First-principles data

DFT (PBEsol) run on OsReO6 (osmium rhenium oxide), isolated sheet, both in-plane lattice constants changed by +3.2% finished: theoretical band gap = 0.00 eV
BEEF-vdW run on P2Se5 (space group #12) finished: theoretical band gap = 0.00 eV
DFT (PBEsol) run on ScBN2 (space group #160) finished: theoretical band gap = 2.46 eV
evGW@r2SCAN run on SrLi2S2 (space group I41/amd) finished: theoretical band gap = 5.18 eV
vdW-DF-cx run on intermetallic TaNbW2Co8 (space group #156) finished: theoretical band gap = 0.00 eV
HSEsol run on Sc6MgZnO2 (space group Fm-3m), +1.6% biaxial strain in the (110) plane finished: theoretical band gap = 0.00 eV
B1WC run on ZrTeF2 (space group #59) finished: theoretical band gap = 1.11 eV
HSE06 hybrid DFT run on Gd2S2Te (space group #139) finished: theoretical band gap = 1.05 eV
r2SCAN meta-GGA run on Te2Se (space group #160), (0001)-plane biaxial strain: +2.4% finished: theoretical band gap = 0.37 eV
r2SCAN meta-GGA run on Mn2CoGe (manganese cobalt germanide) (space group #216), under 16 GPa (remark: doubtful) finished: theoretical band gap = 0.00 eV
HSE06 hybrid DFT run on Nb3BC3 (space group #44) finished: theoretical band gap = 0.00 eV
GW (G₀W₀@PBE) run on Mg2FeH6 (magnesium iron hydride) (space group #225), under +2.25% shear between [110] and [001] finished: theoretical band gap = 2.96 eV